amorphous InGaZnO₄, In atom (neighbours O at 2.00, 2.13 and 2.15 Å; H at 1.73 Å; nearest metal Zn at 3.29 Å; 1.73 Å from the defect) at an O vacancy holding one H (charge -1; as H on metal; the missing O was bonded to 3 In and 1 Zn; nearest metals Zn at 1.5 Å, Zn at 1.7 Å, Zn at 1.8 Å, Zn at 2.4 Å and Zn at 3.2 Å) | r2SCAN (remark: not checked against measurements; a learned potential made the glass; metals trap two of the electrons, and in HSE06 such forms are almost never as stable as charge +1; includes a lasting rearrangement of the glass; without the cell's charged background, about 0.2 eV higher per unit of positive charge; with the core hole its sign may differ) | initial-state In 1s binding-energy shift (relative to its element's mean in the defect-free film): 0.01 eV | initial-state In 1s binding-energy shift (relative to the same atom without the defect): 0.09 eV
PH3 adsorbed on Si0.5Ge0.5(100)-(2×1), with one H on each dimer atom, coverage 0.82 per nm², intact | RPBE-D3//r2SCAN+rVV10 (remark: not checked against measurements; one random arrangement of the alloy) | adsorption energy (negative if bound): -0.20 eV
gaseous GeF(OH), name: fluoro(hydroxo)germanium | ωB97X-D3(BJ) | Ge-F distance: 1.770 Å | Ge-O distance: 1.771 Å | F-Ge-O angle: 97 degrees
Al(Me-amd)(CH3) adsorbed on Ru(10-11), Me-amd: N,N'-dimethylacetamidinate | RPBE//rev-vdW-DF2 (remark: the same calculation in rev-vdW-DF2 missed its lab check) | formation energy (against Al(s), CH4(g), NH3(g) and H2(g)): 3.83 eV
gas-phase reaction WOF4(NHMe2) → WOF4 + HNMe2 | a collision-limit estimate on r2SCAN-D4//PBE0-D3(BJ) (remark: not checked against measurements) | log10 of an upper bound on the high-pressure rate constant in s⁻¹ (200 °C): 5.9 | log10 of an upper bound on the high-pressure rate constant in s⁻¹ (300 °C): 8.0 | log10 of an upper bound on the high-pressure rate constant in s⁻¹ (400 °C): 9.6
polar orthorhombic (Pca21) Hf0.5Zr0.5O2 with Al on 3.12% of the cation sites and F on 1.56% of the anion sites, stress-free, one quasi-random Zr16Hf15AlO63F cell, uniform polarization reversal with the polar and spacer layers swapping roles | r2SCAN+rVV10 (remark: this method missed its lab check; another path to the same state is lower; real films switch at far lower fields) | intrinsic coercive field from the path's steepest slope (forward): 15.5 MV/cm | intrinsic coercive field from the path's steepest slope (backward): 13.3 MV/cm
the reaction CO2* → CO* + O* on Al-terminated θ-CuAl2(001) | harmonic transition-state theory on r2SCAN+rVV10//rev-vdW-DF2 (remark: the same calculation in rev-vdW-DF2 missed its lab check on barriers; the surface itself rearranges; the saddle is mainly another motion than the bond's breaking) | log10 of the forward rate constant in s⁻¹ (200 °C): 6.9 | log10 of the forward rate constant in s⁻¹ (300 °C): 8.0 | log10 of the forward rate constant in s⁻¹ (400 °C): 8.7 | log10 of the backward rate constant in s⁻¹ (300 °C, per site at unit coverages): 2.8 | log10 of the reaction probability per collision from the gas (300 °C): 0.0
carbon interstitial in the subsurface region of tetragonal WSi₂(112) (Si-terminated), 1.2 C/nm², most stable site at depth ≤ 2.15 Å | rev-vdW-DF2 | vibrational frequency of C in the fixed host (lowest of three modes): 425 cm⁻¹ | vibrational frequency of C in the fixed host (middle of three modes): 496 cm⁻¹ | vibrational frequency of C in the fixed host (highest of three modes): 754 cm⁻¹
the gas-phase dissociation NbOBr3 → NbBr3 + O | ωB97M-V//ωB97X-D3(BJ) (remark: not checked against measurements; unsure, as CCSD(T) disagrees) | bond dissociation energy at 0 K: 7.27 eV
gas-phase reaction MoCl4(PMe3)2 + H2 → MoHCl3(PMe3)2 + HCl | ωB97M-V//PBE0-D3(BJ) (remark: not checked against measurements) | reaction enthalpy at 298 K: 82.8 kJ/mol | Gibbs energy of reaction at 298 K and 1 bar: 77 kJ/mol | Gibbs energy of reaction at 500 K and 1 bar: 73 kJ/mol | Gibbs energy of reaction at 700 K and 1 bar: 70 kJ/mol
3C-SiC (F-43m) with Al on 6.25% of the C sites (3.0×10²¹ cm⁻³), periodic array of neutral dopants, at the undoped r2SCAN lattice, no spin-orbit coupling | TASK on r2SCAN geometries (remark: not checked against measurements; its carriers are neither clearly free nor bound; the valence band edge is ill-defined) | computed mean energy of the lowest minority-spin impurity band in the gap (above the valence band edge): 1.09 eV | computed bottom of the lowest minority-spin impurity band in the gap (above the valence band edge): 0.88 eV | computed top of the lowest minority-spin impurity band in the gap (above the valence band edge): 1.70 eV | filling of the lowest minority-spin impurity band in the gap: 96 % | share on Al of the lowest minority-spin impurity band in the gap: 21 % | share on Al's neighbors of the lowest minority-spin impurity band in the gap: 33 %
aqueous [MoCl4(H2O)2]⁻, octahedral, quartet | B3LYP-D4/C-PCM with no outer waters | O-H bond length of the most positive H: 0.973 Å | zero-point energy: 140.5 kJ/mol | coordination number of Mo: 6
bare tungsten(110), (cyclopentadienyl)tris(dimethylamido)hafnium adsorbed on a full inhibitor layer of (dimethylamino)trimethylsilane (bound by SiMe3(NMe2) → SiC5H14N* + ½ H2; 2.0 per nm²), less one molecule per cell,, slab cell with a surface area of 1.48 nm² | transition-state theory on rev-vdW-DF2//r2SCAN+rVV10 (remark: not checked against measurements; with estimated vibrations) | Arrhenius activation energy of molecular desorption (250 °C): 1.93 eV | log10 of the rate constant of molecular desorption in s⁻¹ (150 °C): 1.0 | log10 of the rate constant of molecular desorption in s⁻¹ (250 °C): 5.4 | log10 of the rate constant of molecular desorption in s⁻¹ (350 °C): 8.4
α-quartz SiO2 in P3221, interstitial Au, charge +2, spin 1/2, about C2 symmetry, nucleus: O with 2 Si at 1.64 to 1.66 Å, 2.47 Å from the atom with the most spin, mean of 2 alike | r2SCAN on HSE06 geometries | net spin on the atom (in its Voronoi cell): 0.084 electrons
gas-phase reaction cyclo[C(CCH)CHCHCHCHCH] → cyclo[C(CCH)CHCCHCHCH] + H | a collision-limit estimate on ωB97M-V//PBE0-D3(BJ) with Lindemann falloff (remark: not checked against measurements) | log10 of an upper bound on the rate constant in s⁻¹ (300 °C, in 100 Pa of N2): -26.1
near-interface Si dangling bond backed by three C, SiO₂ on 4H-SiC(11̄00), 0.2 Å into the 4H-SiC from interface 1, total charge 0, reaction: Si• + H2 → Si-H + H | r2SCAN+rVV10 (remark: one path at one site in one model; the end was held apart, and is no minimum; the same calculation in HSE06 missed its lab check) | energy of the final state relative to the neutral dangling bond alone and H2 in the gas: 0.77 eV
AlSc in Pm3̄m, scandium vacancy | PBEsol + transition-state theory with r2SCAN vibrations (remark: the same calculation in r2SCAN missed its lab check on diffusion in compounds) | log10 of the defect's own diffusion coefficient in cm²/s at 300 °C: -14.8
the aqueous cleavage of the Si-N bond of Si(NH2)2F-NHSiH3 (a cluster model of silicon nitride) by HF2⁻, 1 further explicit water, etchant at 1 mol/L, associative path | ωB97M-V/C-PCM//B3LYP-D4 (remark: this method missed its lab check; in ωB97M-V/SMD it lies below a neighboring minimum, so is no barrier from that side; with so few waters the separated reactants lie too high, so the etchant seems too reactive) | Gibbs energy of the second transition state relative to the separated reactants (2 H transfers, 25 °C): 14.7 kJ/mol | Gibbs energy of the fourth transition state relative to the separated reactants (H transfer, 25 °C): 27.4 kJ/mol | Gibbs energy of the sixth transition state relative to the separated reactants (Si-N breaks, 25 °C): 24.4 kJ/mol
amorphous Ga₂O₃, O atom (bonded to 3 Ga; 3.48 Å from the defect) at an O vacancy holding one H (charge +1; as H on metal; the missing O was bonded to 3 Ga; nearest metals Ga at 1.7 Å, Ga at 1.9 Å, Ga at 2.5 Å, Ga at 3.1 Å and Ga at 3.5 Å) | r2SCAN (remark: such values missed their lab check; a learned potential made the glass) | quadrupole coupling C_Q of ¹⁷O: 5.86 MHz | field-gradient asymmetry η: 0.33
monoclinic hafnium(IV) oxide, indium-for-hafnium substitution, charge +1, spin 1, about C1 symmetry, nucleus: Hf with 7 O at 2.07 to 2.19 Å, 3.7 Å from the atom with the most spin | HSE06 (remark: a lower, rearranged state exists; the isotropic part lacks core polarization) | principal ¹⁷⁷Hf hyperfine value (smallest in size): -10.5 MHz | principal ¹⁷⁷Hf hyperfine value (middle in size): -11.4 MHz | principal ¹⁷⁷Hf hyperfine value (largest in size): -11.8 MHz
O vacancy with added F near the amorphous HfO₂/amorphous In₂O₃ interface, a-In₂O₃ side of interface 1, d = 0.6 Å | HISS (remark: one site in one model; a lower structure may be missing; not checked against measurements) | passivation reaction energy (negative if exothermic) exchanging atoms with F2 molecules (Fermi level at mid-gap of amorphous In2O3): -3.05 eV | passivation reaction energy (negative if exothermic) from HF, releasing 1/2 H2 (Fermi level at mid-gap of amorphous In2O3): -0.01 eV
interstitial O in a TiN(001)/a-HfO₂/TiN(001) stack, interface 1, 9.0 Å from the electrode's outermost plane, within the amorphous HfO₂, 8.6×10¹³ per cm² | HSE06 (remark: one site in one model) | charge state at the electrode's Fermi level: -2 e | number of Bader electrons that the electrode gains from the defect: -0.93 | length of the O atom's shortest bond, to Hf: 2.01 Å | Bader charge of the O atom: -1.34 e
gas-phase ion-pair formation e⁻ + Zn(allyl) → Zn⁺ + allyl⁻ + e⁻ | CCSD(T)//ωB97X-D3(BJ) (remark: not checked against measurements) | thermochemical threshold energy at 0 K: 9.05 eV
c-diindium trioxide, sodium-for-indium substitution, global-minimum configuration found for each charge state | DD-r2SCAN (remark: not checked against measurements) | relaxation volume (charge 0): 2.2 Å³ | slope of the formation energy with tensile biaxial strain in the (001) plane (charge 0, minimum over orientations): -97 meV/% | slope of the formation energy with tensile biaxial strain in the (001) plane (charge 0, maximum over orientations): 101 meV/% | slope of the formation energy with tensile strain under uniaxial stress along [110] (charge 0, minimum over orientations): -34 meV/% | slope of the formation energy with tensile strain under uniaxial stress along [110] (charge 0, maximum over orientations): 83 meV/%
(101̄0)-oriented β-Si₃N₄ with surface concentrations of 4.5 × 10¹⁴ NH₂/cm² and 4.5 × 10¹⁴ NH/cm², surface N atom (bonded to H and Si, and to Hf of the adsorbate; donating an H bond to N; level with the adsorbate-free surface's top heavy atom) beside the adsorbed product of the step N-H* + Hf(NMe2)4 → N-Hf(NMe2)3* + HNMe2, surface concentration Γ = 0.76 nm⁻² | r2SCAN on r2SCAN+rVV10 geometries (remark: the product may have lower forms) | Bader charge of N (ground state): -1.81 e | Bader charge of N (with the core hole, counting its charge): -1.46 e
gaseous H2CN, name: methaniminyl radical | ωB97M-V without VV10//ωB97X-D3(BJ) (remark: not checked against measurements) | mean static electronic polarizability: 3.04 Å³
gaseous VOBr⁻, quartet, anion of: bromooxovanadium | PBE0-D3(BJ)//ωB97X-D3(BJ) (remark: the doublet is spin-contaminated, so the true gap may differ much) | electronic energy of the doublet relative to the quartet: 0.60 eV
amorphous multicomponent oxide with In, Ga and Zn cations in a mole ratio of 10:1:1, O atom (bonded to 3 In and 1 Ga; 3.76 Å from the defect) at an O vacancy holding two H (charge 0; as two H on metals; the missing O was bonded to 3 In and 1 Zn; nearest metals In at 2.1 Å, In at 2.2 Å, Zn at 2.3 Å, In at 3.1 Å and In at 3.2 Å) | LAK on r2SCAN geometries (remark: such values missed their lab check; a learned potential made the glass) | quadrupole coupling C_Q of ¹⁷O: -3.04 MHz
aqueous cleavage of the Si-Si bond of SiH3-SiH3 (a cluster model of silicon) by F⁻, 1 M etchant, 3 more waters treated explicitly, associative channel | DLPNO-CCSD(T)/CBS//B3LYP-D4 plus ωB97M-V/SMD solvation (remark: this method missed its lab check) | Gibbs energy of the product complex relative to the separated reactants (25 °C): -33.3 kJ/mol
the gas-phase dissociative electron attachment e⁻ + TaCl4(NH2) → TaCl3(NH2) + Cl⁻ | PBE0-D3(BJ)//ωB97X-D3(BJ) (remark: not checked against measurements) | thermochemical threshold energy at 0 K: 0.38 eV
the reaction Mo(CH2CHCH2)Cp(CO)* → Mo(CH2CHCH2)(Cp)* + CO* on Mo(110) | harmonic transition-state theory on RPBE//rev-vdW-DF2 | log10 of the forward rate constant in s⁻¹ (200 °C): 4.5 | log10 of the forward rate constant in s⁻¹ (300 °C): 5.9 | log10 of the forward rate constant in s⁻¹ (400 °C): 7.0 | log10 of the backward rate constant in s⁻¹ (300 °C, per site at unit coverages): 6.6
neutral Cr atom interacting with a neutral Ni atom in vacuum, lowest electronic state found, classical scattering, repulsive part of the potential, vs. center-of-mass energy | scalar-relativistic LDA (remark: not checked against measurements) | momentum-transfer cross section (at 100 eV): 3.00 Å² | momentum-transfer cross section (at 300 eV): 1.88 Å² | momentum-transfer cross section (at 1000 eV): 1.02 Å² | momentum-transfer cross section (at 3000 eV): 0.540 Å²